DFT results

A Zn atom (bonded to 3 O and 1 H; to 4 O without the defect; 1.67 Å from the defect) at an O vacancy holding two H (charge 0; as two H on metals; the missing O was bonded to 4 Zn; nearest metals Zn at 1.8 Å, Zn at 2.1 Å, Zn at 2.4 Å, Zn at 2.8 Å and Ga at 3.4 Å) in In-Ga-Zn oxide (amorphous, 1:3:6 metal atomic ratio) was studied in LAK on r²SCAN geometries (remark: such values missed their lab check; a learned potential made the glass), where its ⁶⁷Zn NQCC (C_Q) equals -10.2 MHz.
Within r²SCAN, a Zn atom (with a share of the trapped electrons; neighbours O at 1.97, 2.06 and 2.23 Å; nearest metal Ga at 2.57 Å; 3.48 Å from the defect) at an O vacancy holding one H (charge -1; as H on metal; the missing O was bonded to 1 Ga and 3 Zn; nearest metals Zn at 1.8 Å, Zn at 1.9 Å, Ga at 2.3 Å, Zn at 2.4 Å and Zn at 3.3 Å) in a-Ga-Zn-O (cation ratio Ga:Zn = 1:2) (remark: such values missed their lab check; a learned potential made the glass; metals trap two of the electrons, and in HSE06 such forms are almost never as stable as charge +1; includes a lasting rearrangement of the glass; the sign means little, as η is near 1) is found to have a ⁶⁷Zn NQCC (C_Q) of 21.1 MHz and a η (EFG) of 0.95.
Within HSE06 on r²SCAN geometries, a Zn atom (bonded to 4 O; 3.44 Å from the defect) at an O vacancy holding two H (charge 0; as two H on metals; the missing O was bonded to 4 Zn; nearest metals Zn at 1.7 Å, Zn at 2.0 Å, Zn at 2.1 Å, Zn at 2.6 Å and In at 3.1 Å) in a-In-Zn-O (cation ratio In:Zn = 1:5) (remark: such values missed their lab check; a learned potential made the glass) is found to have a ⁶⁷Zn NQCC (C_Q) of 15.1 MHz.
A Zn atom (bonded to 4 O; 3.70 Å from the defect) at an O vacancy holding one H (charge +1; as H on metal; the missing O was bonded to 2 In and 2 Zn; nearest metals Zn at 1.9 Å, In at 2.3 Å, Zn at 2.6 Å, In at 2.7 Å and Zn at 3.1 Å) in a-In-Zn-O (cation ratio In:Zn = 1:2) was studied in r²SCAN (remark: such values missed their lab check; a learned potential made the glass), where its ⁶⁷Zn NQCC (C_Q) equals 15.1 MHz and its η (EFG) equals 0.88.
A Zn atom (bonded to 4 O; 3.41 Å from the defect) at interstitial H (charge +1; as a hydroxyl; nearest metals Zn at 2.5 Å, Ga at 2.5 Å, Zn at 2.5 Å, Zn at 2.6 Å and Zn at 2.7 Å) in a-Ga-Zn-O (cation ratio Ga:Zn = 1:5) was studied in r²SCAN (remark: such values missed their lab check; a learned potential made the glass), where its ⁶⁷Zn NQCC (C_Q) equals 49.4 MHz and its η (EFG) equals 0.43.
Within LAK on r²SCAN geometries, a Zn atom (bonded to 4 O; 3.66 Å from the defect) (the higher in coupling of 2 such) at interstitial H (charge +1; as a hydroxyl; nearest metals Zn at 2.3 Å, Zn at 2.4 Å, Zn at 2.5 Å, Zn at 2.8 Å and In at 3.3 Å) in a-In-Zn-O (cation ratio In:Zn = 1:3) (remark: such values missed their lab check; a learned potential made the glass; includes a lasting rearrangement of the glass) is found to have a ⁶⁷Zn NQCC (C_Q) of 24.6 MHz.
Within HSE06 on r²SCAN geometries, a Zn atom (bonded to 4 O at 1.90 to 2.06 Å) (the 3rd highest in coupling of 3 such) in a-In-Zn-O (cation ratio In:Zn = 1:1) (melt-quench model no. 6, without defects) (remark: such values missed their lab check; a learned potential made the glass) is found to have a ⁶⁷Zn NQCC (C_Q) of 24.1 MHz.
A Zn atom (bonded to 4 O; 3.73 Å from the defect) at an O vacancy with one H 2.2 Å away (charge -1; as H on metal; the missing O was bonded to 2 Ga and 2 Zn; the metals nearest to the vacant site are Ga at 1.4 Å, Ga at 1.6 Å, Zn at 2.1 Å, Zn at 2.6 Å and Zn at 2.7 Å) in a-Ga-Zn-O (cation ratio Ga:Zn = 1:1) was studied in HSE06 on r²SCAN geometries (remark: such values missed their lab check; a learned potential made the glass; metals trap two of the electrons), where its ⁶⁷Zn NQCC (C_Q) equals -24.0 MHz.